Calculated properties

compound & symmetry & system & theory & result \\
\hline
Nb3Ru4Cu & I4/mmm & (100) surface, 6.6 Å film & r²SCAN+rVV10+SOC & density of states within about 0.2 eV of the Fermi energy 0.936 states/eV per atom \\
Y2Sc2BiTe3 & Cmmm & - & DFT-PBEsol & calculated band-gap energy 0.00 eV \\
Co₂NiAl & R3m, #160 & (112̄0) face, 6.4 Å thick layer & DFT-PBEsol & mean nearest-neighbour distance 2.361 Å; extent of the slab's atomic coordinates along the surface normal 5.724 Å; minimum distance between any two atoms 2.289 Å \\
ordered Ag₂CdSn₀.₅Ge₀.₅S₄ & Pm, #6 & - & DFT-HSE06 & mean atomic volume 24.0 Å³ per atom \\